Relaxed structures from a DFT study of the reaction SiH2Cl2* → SiH2Cl* + Cl* on Si-terminated PtSi(011) (axes b < a < c) precovered with 6.3 Cl per nm²

They can include metastable forms and reference structures, such as a clean host or a free molecule. Learned potentials proposed many of the starting structures, and made any amorphous part.

A slab (Cl10Pt48Si48), relaxed in rev-vdW-DF2 with the first 48 atoms held:
106
Lattice="13.2958 0 0 -5.9615 11.8844 0 0 0 27.5" pbc="T T F"
Si 6.135 1.099 6
Si 12.101 1.52 6
Si 1.321 4.07 6
Si 7.286 4.491 6
Si -3.494 7.041 6
Si 2.472 7.462 6
Si 4.988 10.012 6
Si -2.342 10.433 6
Pt 3.877 0.831 6.859
Pt 8.06 2.352 6.859
Pt -0.938 3.802 6.859
Pt 3.245 5.323 6.859
Pt 7.544 6.773 6.859
Pt -1.569 8.294 6.859
Pt 2.729 9.744 6.859
Pt 6.912 11.265 6.859
Pt 10.164 0.376 7.21
Pt 1.167 1.826 7.21
Pt 5.35 3.347 7.21
Pt 9.648 4.797 7.21
Pt 0.535 6.318 7.21
Pt 4.834 7.768 7.21
Pt -4.279 9.289 7.21
Pt 0.019 10.739 7.21
Si 7.906 0.108 8.069
Si 10.422 2.658 8.069
Si 3.091 3.079 8.069
Si 5.607 5.629 8.069
Si -1.723 6.051 8.069
Si 0.793 8.601 8.069
Si 6.758 9.022 8.069
Si -4.021 11.572 8.069
Si 4.608 0.151 9.099
Si 7.124 2.701 9.099
Si -0.206 3.122 9.099
Si 2.31 5.672 9.099
Si 8.275 6.093 9.099
Si -2.505 8.643 9.099
Si 3.461 9.065 9.099
Si 5.977 11.615 9.099
Pt 0.567 0.984 9.958
Pt 4.866 2.433 9.958
Pt 9.049 3.955 9.958
Pt 0.051 5.405 9.958
Pt 4.234 6.926 9.958
Pt 8.533 8.376 9.958
Pt -0.58 9.897 9.958
Pt 3.719 11.347 9.958
Pt -3.272 10.879 10.244
Pt 6.941 0.468 10.267
Pt 11.171 1.953 10.263
Pt 2.123 3.427 10.279
Pt 6.337 4.933 10.264
Pt -2.681 6.408 10.261
Pt 1.56 7.893 10.258
Pt 5.807 9.397 10.291
Si 2.864 1.282 11.086
Si 8.935 1.644 11.077
Si -1.942 4.26 11.085
Si 6.522 7.238 11.078
Si -0.673 7.578 11.081
Si 1.72 10.206 11.075
Si 7.783 10.585 11.131
Si 4.089 4.627 11.166
Si -0.464 1.21 12.223
Si 5.566 1.624 12.276
Si 8.043 4.161 12.281
Si 0.75 4.587 12.279
Si 3.253 7.17 12.307
Si 9.21 7.521 12.26
Si -1.573 10.113 12.253
Si 4.415 10.534 12.302
Pt -3.942 9.799 12.88
Pt 5.719 3.936 13.047
Pt 10.046 5.341 13.022
Pt 0.878 6.908 13.048
Pt 0.419 11.294 13.049
Pt 3.631 0.435 13.136
Pt 10.519 0.956 13.051
Pt 1.542 2.344 13.062
Pt 7.27 6.347 13.142
Pt 5.252 8.352 13.08
Pt 7.853 1.876 13.173
Pt -1.203 3.399 13.185
Pt -1.788 7.821 13.154
Pt 2.445 9.334 13.167
Pt 3.055 4.919 13.331
Pt 6.733 10.877 13.286
Si 3.852 2.691 14.089
Si 9.801 3.118 14.107
Si -1.033 5.685 14.142
Si 7.515 8.693 14.09
Si 0.16 9.072 14.093
Si 2.675 11.621 14.117
Si 5.061 6.118 14.171
Si 0.885 0.501 14.5
Cl 1.999 5.03 15.542
Cl -3.439 11.456 15.555
Cl -0.19 1.242 16.119
Cl 4.295 2.461 16.084
Cl 9.373 3.293 16.115
Cl 8.024 8.362 16.062
Cl -0.262 9.291 16.1
Cl 3.027 11.356 16.131
Cl -1.168 5.66 16.194
Cl 5.011 6.363 16.206
